Calculated properties

formula	case	method	remark	ΔG(separated reactants → product complex) at 25 °C [kJ/mol]
aqueous cleavage of the Si-Ge bond of Si(OH)2-Ge on an edge of a ten-atom cage cut from silicon and capped with H, as on a (100) face, with Si elsewhere (a cluster model of SiGe) by F⁻	3 further explicit waters, etchant at 1 mol/L, associative path	ωB97M-V/C-PCM//B3LYP-D4	this method missed its lab check	-47.5